Simulation summary

Calculations on MnFeCo2Pt2Ni2 in Pmmm (1 + 1 superlattice) with BLYP yield a net moment of 1.49 μB per atom. With PBE, we obtain for FeCo2CSn in P4/mmm a net moment of 0.48 μB per atom. Experimentally, FeB (FeB type, Pnma) has a saturation moment per atom of 0.56 μB (bulk magnetic measurements). Calculations on FeB (iron monoboride) in Cmcm, No. 63 with rev-vdW-DF2 yield a net moment of 0.64 μB per atom. With PBEsol, we obtain for MnSnNP in P3m1, No. 156 a net moment of 0.47 μB per atom. Calculations on Fe2CoAg in Pmmm, No. 47 with PBEsol yield a net moment of 1.75 μB per atom. Calculations on Fe2MnNiB4 in Pm, No. 6 (1/1 superlattice) with PBE yield a net moment of 0.41 μB per atom. With PBEsol, we obtain for CoPt2Cu3 in P3m1 a net moment of 0.32 μB per atom. Calculations on Cs2V2I3Br3 in P-3m1, No. 164 (2/2 superlattice) with PBEsol (remark: not the ground state) yield a net moment of 0.60 μB per atom. Calculations on MnFeNi2Ge2 in P-3m1, No. 164 (1/1 superlattice) with optB86b-vdW yield a net moment of 0.81 μB per atom. With r2SCAN, we obtain for TiVCrN3 in P-3m1, No. 164 a net moment of 0.59 μB per atom. With PBEsol, we obtain for Mn2CoNiSi2 in P-3m1, No. 164 (2/2 superlattice) a net moment of 0.79 μB per atom. Calculations on a nanosheet of CoBr2 (cobalt dibromide) (bilayer, parallel stacking, Br over Br) with rev-vdW-DF2 yield a net moment of 1.00 μB per atom. Calculations on CoCu in P-3m1, No. 164 with PBEsol yield a net moment of 0.82 μB per atom. With LDA, we obtain for ThCr2Si2-type SrCo2P2 in I4/mmm a net moment of 0.14 μB per atom. Calculations on MoVTeSSe2 in P3m1, No. 156 (1/1 superlattice) with r2SCAN yield a net moment of 0.16 μB per atom. With r2SCAN+rVV10, we obtain for a sheet of MnBi2Te4 (two layers, turned 180°, Te over Te) a net moment of 0.71 μB per atom.